Calculated properties

Calculations on magnetite (Fe$_{3}$O$_{4}$) (Fd$\bar{3}$m, cubic) (under 10 GPa) with r2SCAN+rVV10 (remark: doubtful: the run may have ended in a false, metastable or unconverged electronic or spin state) yield a magnetic moment of 2.00 μ_B/atom. Measurements on Fe3O4 (Fd-3m) at ambient pressure find a saturation moment per atom of 0.586 μB (approximate).
Calculations on C2 In1 Nb4 S1 (P$\bar{6}$m2, hexagonal) with LDA (remark: doubtful: it includes the strain energy of another functional's geometry) yield a ΔH$_{f}$ of -0.77 eV atom⁻¹.
With PBEsol, we obtain for In2 S1 Te2 (Imm2, orthorhombic) a bulk elastic modulus of 22 GPa.
With rVV10, we obtain for Sn2VS3Se3 (P3m1) (at 1 GPa) (remark: without LO-TO splitting) an ω$_{max}$(Γ) of 322 cm-1.
With optPBE-vdW, we obtain for Ga1 Mn1 Rh2 (Fm$\bar{3}$m, cubic) (remark: without LO-TO splitting) an ω$_{max}$(Γ) of 226 cm-1.
With PET-MAD-S 1.6 (machine-learned potential), we obtain for Al1 As1 Ga2 N2 (P3m1, trigonal) (under 2 GPa) (remark: without LO-TO splitting) an ω$_{max}$(Γ) of 729 cm-1.
With B3PW91, we obtain for Al1 Ga2 P3 (P6$_{3}$mc, hexagonal) a theoretical smallest valence-to-conduction band gap at the same k-point of 2.883 eV.
Calculations on Pd2 Ta1 (Immm, orthorhombic) with HSE06 yield an average electron speed at the Fermi level of 6.070 10⁵ m/s.